Simulation summary

Crystal  Method  Remark  Result
In0.0625Al0.9375As–GaAs heterointerface (substrate: Al0.625Ga0.375As(001))  HSE06+SOC  -  conduction band step from In0.0625Al0.9375As to GaAs -0.139 eV; valence band step from GaAs to In0.0625Al0.9375As -0.515 eV; calculated bandgap of In0.0625Al0.9375As 1.94 eV; calculated bandgap of GaAs 1.28 eV
β-Ga2O3–β-AlIn0.25Ga0.75O3 heterointerface (substrate: β-AlIn0.25Ga0.75O3(001))  a dielectric-dependent hybrid+SOC  -  conduction band step from β-Ga2O3 to β-AlIn0.25Ga0.75O3 0.517 eV; calculated bandgap of β-Ga2O3 5.10 eV; calculated bandgap of β-AlIn0.25Ga0.75O3 5.75 eV
In0.5Ga0.5As–InAs0.8125P0.1875 heterointerface (substrate: InP(001))  HSE06+SOC  -  conduction band step from In0.5Ga0.5As to InAs0.8125P0.1875 -0.0933 eV; valence band step from InAs0.8125P0.1875 to In0.5Ga0.5As -0.0480 eV; calculated bandgap of In0.5Ga0.5As 0.652 eV; calculated bandgap of InAs0.8125P0.1875 0.511 eV
Si0.78125Ge0.125Sn0.09375/Si0.71875Ge0.1875Sn0.09375 on Si0.875Sn0.125(001)  HSE06+SOC  -  conduction band step from Si0.78125Ge0.125Sn0.09375 to Si0.71875Ge0.1875Sn0.09375 0.0449 eV; valence band step from Si0.71875Ge0.1875Sn0.09375 to Si0.78125Ge0.125Sn0.09375 -0.0482 eV; calculated bandgap of Si0.78125Ge0.125Sn0.09375 0.821 eV; calculated bandgap of Si0.71875Ge0.1875Sn0.09375 0.817 eV
In0.25Ga0.75As0.8125Sb0.1875–Al0.0625Ga0.9375As heterointerface (substrate: GaAs(001))  HSE06+SOC  -  conduction band step from In0.25Ga0.75As0.8125Sb0.1875 to Al0.0625Ga0.9375As 0.223 eV; valence band step from Al0.0625Ga0.9375As to In0.25Ga0.75As0.8125Sb0.1875 0.420 eV; calculated bandgap of In0.25Ga0.75As0.8125Sb0.1875 0.731 eV; calculated bandgap of Al0.0625Ga0.9375As 1.37 eV
MgS0.4375Se0.5625–Hg0.1875Zn0.6875Cd0.125Se heterointerface (substrate: InP(001))  HSE06+SOC  -  conduction band step from MgS0.4375Se0.5625 to Hg0.1875Zn0.6875Cd0.125Se -1.11 eV; valence band step from Hg0.1875Zn0.6875Cd0.125Se to MgS0.4375Se0.5625 -1.15 eV; calculated bandgap of MgS0.4375Se0.5625 3.73 eV; calculated bandgap of Hg0.1875Zn0.6875Cd0.125Se 1.46 eV
In0.0625Al0.9375As0.1875Sb0.8125–In0.25Ga0.75As0.1875Sb0.8125 heterointerface (substrate: AlP0.25Sb0.75(001))  HSE06+SOC  -  conduction band step from In0.0625Al0.9375As0.1875Sb0.8125 to In0.25Ga0.75As0.1875Sb0.8125 -0.515 eV; valence band step from In0.25Ga0.75As0.1875Sb0.8125 to In0.0625Al0.9375As0.1875Sb0.8125 -0.499 eV; calculated bandgap of In0.0625Al0.9375As0.1875Sb0.8125 1.40 eV; calculated bandgap of In0.25Ga0.75As0.1875Sb0.8125 0.384 eV
GaAs0.375P0.625–AlAs0.5P0.5 heterointerface (substrate: AlAs0.375P0.625(110))  HSE06+SOC  -  conduction band step from GaAs0.375P0.625 to AlAs0.5P0.5 -0.540 eV; valence band step from AlAs0.5P0.5 to GaAs0.375P0.625 0.515 eV; calculated bandgap of GaAs0.375P0.625 2.04 eV; calculated bandgap of AlAs0.5P0.5 2.02 eV
Ba0.5Ca0.5Hf0.25Sn0.75O3–KNbO3 heterointerface (substrate: KNbO3(001))  a dielectric-dependent hybrid+SOC  this method failed a lab check: barrier for electrons  conduction band step from Ba0.5Ca0.5Hf0.25Sn0.75O3 to KNbO3 -1.77 eV
GaSb–In0.5Al0.5As0.8125Sb0.1875 heterointerface (substrate: GaSb(001))  HSE06+SOC  -  conduction band step from GaSb to In0.5Al0.5As0.8125Sb0.1875 -0.287 eV; valence band step from In0.5Al0.5As0.8125Sb0.1875 to GaSb 0.592 eV; calculated bandgap of GaSb 0.589 eV; calculated bandgap of In0.5Al0.5As0.8125Sb0.1875 0.895 eV
Zn0.3125Cd0.6875Se–Cd0.4375Mg0.5625S0.4375Se0.5625 heterointerface (substrate: InP(001))  HSE06+SOC  -  conduction band step from Zn0.3125Cd0.6875Se to Cd0.4375Mg0.5625S0.4375Se0.5625 0.484 eV; valence band step from Cd0.4375Mg0.5625S0.4375Se0.5625 to Zn0.3125Cd0.6875Se 0.694 eV; calculated bandgap of Zn0.3125Cd0.6875Se 1.56 eV; calculated bandgap of Cd0.4375Mg0.5625S0.4375Se0.5625 2.73 eV
Si0.375Ge0.625–Si heterointerface (substrate: Si(001))  HSE06+SOC  -  conduction band step from Si0.375Ge0.625 to Si -0.227 eV; valence band step from Si to Si0.375Ge0.625 0.657 eV; calculated bandgap of Si0.375Ge0.625 0.693 eV; calculated bandgap of Si 1.12 eV
Si0.09375Ge0.90625–Hg0.3125Zn0.6875S0.6875Se0.3125 heterointerface (substrate: Ge(110))  HSE06+SOC  this method failed a lab check: barrier for electrons  conduction band step from Si0.09375Ge0.90625 to Hg0.3125Zn0.6875S0.6875Se0.3125 -0.498 eV
LaGa0.5Sc0.5O3/K0.5Na0.5SbO3 on GdScO3(001)  a dielectric-dependent hybrid+SOC  this method failed a lab check: barrier for electrons  conduction band step from LaGa0.5Sc0.5O3 to K0.5Na0.5SbO3 -4.96 eV
Si0.625Ge0.375–Ge heterointerface (substrate: Ge(001))  HSE06+SOC  -  conduction band step from Si0.625Ge0.375 to Ge 0.459 eV; valence band step from Ge to Si0.625Ge0.375 -0.346 eV; calculated bandgap of Si0.625Ge0.375 0.602 eV; calculated bandgap of Ge 0.716 eV
β-Al0.25Ga1.75O3–β-Al0.5In0.25Ga1.25O3 heterointerface (substrate: β-Al0.5In0.25Ga1.25O3(010))  a dielectric-dependent hybrid+SOC  -  conduction band step from β-Al0.25Ga1.75O3 to β-Al0.5In0.25Ga1.25O3 0.00858 eV; calculated bandgap of β-Al0.25Ga1.75O3 5.19 eV; calculated bandgap of β-Al0.5In0.25Ga1.25O3 5.13 eV